gamma-MoC (space group P-6m2) by DFT-r2SCAN => ρ (I ∥ a) at room temperature 7.8 μΩ-cm, resistivity parallel to c at room temperature 10 μΩ-cm [lab value: MoC (hexagonal): resistivity 50 μΩ cm; MoC (phase not stated): resistivity 49 μΩ cm (293 K)]
YCu₂Si₂ (yttrium copper silicide) (space group I4/mmm, tetragonal) by DFT-r2SCAN => ρ (I ∥ a) at room temperature 10 μΩ-cm, resistivity parallel to c at room temperature 9.6 μΩ-cm
FeCo₂Ge₂ (iron cobalt germanide) (space group Pmma, orthorhombic) by DFT-PBEsol => ρ (I ∥ a) at room temperature 67 μΩ-cm, b-axis resistivity at room temperature 13 μΩ-cm, resistivity parallel to c at room temperature 90 μΩ-cm
LaPt₂Zn₂ intermetallic (space group I4/mmm, tetragonal) by DFT-r2SCAN => ρ (I ∥ a) at room temperature 19 μΩ-cm, resistivity parallel to c at room temperature 23 μΩ-cm
CaGaSn intermetallic (space group P6₃/mmc, hexagonal) by PBEsol + spin-orbit coupling => ρ (I ∥ a) at room temperature 39 μΩ-cm, resistivity parallel to c at room temperature 49 μΩ-cm
niobium tin carbide MAX phase by DFT-r2SCAN => ρ (I ∥ a) at room temperature 14 μΩ-cm, resistivity parallel to c at room temperature 31 μΩ-cm [lab value: resistivity 58 μΩ cm (300 K), resistivity 57.7 μΩ cm (211 MAX phase, 300 K)]
LaRhSi₃ (lanthanum rhodium silicide) (space group I4mm, tetragonal) by DFT-r2SCAN => ρ (I ∥ a) at room temperature 29 μΩ-cm, resistivity parallel to c at room temperature 32 μΩ-cm
MnPd₂Au intermetallic (space group P4/mmm, tetragonal) by DFT-PBEsol => ρ (I ∥ a) at room temperature 3.7 μΩ-cm, resistivity parallel to c at room temperature 3.6 μΩ-cm
Pd₈In₂Se (palladium indium selenide) (space group P4/mmm, tetragonal) by DFT-r2SCAN => ρ (I ∥ a) at room temperature 25 μΩ-cm, resistivity parallel to c at room temperature 25 μΩ-cm
CaGaN (calcium gallium nitride) (space group P4/nmm, tetragonal) by DFT-r2SCAN => ρ (I ∥ a) at room temperature 9.9 μΩ-cm, resistivity parallel to c at room temperature 88 μΩ-cm
NbFe6Ge6 (space group P6/mmm) by DFT-PBEsol => ρ (I ∥ a) at room temperature 200 μΩ-cm, resistivity parallel to c at room temperature 250 μΩ-cm
CaPdPb intermetallic (space group P6̄2m, hexagonal) by DFT-r2SCAN => ρ (I ∥ a) at room temperature 44 μΩ-cm, resistivity parallel to c at room temperature 37 μΩ-cm
LaPtIn intermetallic (space group P6̄2m, hexagonal) by PBEsol + spin-orbit coupling => ρ (I ∥ a) at room temperature 86 μΩ-cm, resistivity parallel to c at room temperature 45 μΩ-cm
Nb2CAs MAX phase (space group P63/mmc) by DFT-r2SCAN => ρ (I ∥ a) at room temperature 20 μΩ-cm, resistivity parallel to c at room temperature 15 μΩ-cm [lab value: resistivity 130 μΩ cm (211 MAX phase, 300 K)]
HfTi₂N₃ (hafnium titanium nitride) (space group Immm, orthorhombic) by DFT-r2SCAN => ρ (I ∥ a) at room temperature 22 μΩ-cm, b-axis resistivity at room temperature 23 μΩ-cm, resistivity parallel to c at room temperature 25 μΩ-cm
MnNi₆Zn intermetallic (space group P4/mmm, tetragonal) by DFT-PBEsol => ρ (I ∥ a) at room temperature 6.8 μΩ-cm, resistivity parallel to c at room temperature 6.5 μΩ-cm